DFT results

formula & symmetry & functional & remark & result \\
\hline
KAuS5 & Ibam & r2SCAN with HSE06 band edges & - & Fermi-level limit for hole doping measured upward from the top of the valence band 0.09 eV \\
CdO & Fm-3m & r2SCAN with HSE06 band edges & - & Fermi-level limit for hole doping measured upward from the top of the valence band 0.51 eV; n-type Fermi-level limit below the conduction band edge -2.25 eV \\
Dy2OS2 & P21/c & r2SCAN with HSE06 band edges & - & Fermi-level limit for hole doping measured upward from the top of the valence band 0.13 eV; n-type Fermi-level limit below the conduction band edge -0.11 eV \\
CaGa₂S₄ & Fddd & r2SCAN with HSE06 band edges & - & Fermi-level limit for hole doping measured upward from the top of the valence band 0.21 eV; n-type Fermi-level limit below the conduction band edge 1.07 eV \\
Sc₂(CN₂)₃ & R-3c & r2SCAN with HSE06 band edges & - & Fermi-level limit for hole doping measured upward from the top of the valence band 1.84 eV; n-type Fermi-level limit below the conduction band edge 0.73 eV \\
Y₂TeSe₂ & Immm & r2SCAN+rVV10 with HSE06 band edges & - & Fermi-level limit for hole doping measured upward from the top of the valence band 0.68 eV; n-type Fermi-level limit below the conduction band edge -0.57 eV \\
alpha-SnSe & - & r2SCAN+rVV10 with HSE06 band edges & - & Fermi-level limit for hole doping measured upward from the top of the valence band -0.40 eV; n-type Fermi-level limit below the conduction band edge -0.04 eV \\
Na₅Nd₄Si₄O₁₆F & I-4 & r2SCAN with HSE06 band edges & only lower bounds & Fermi-level limit for hole doping measured upward from the top of the valence band 1.85 eV; n-type Fermi-level limit below the conduction band edge 1.09 eV \\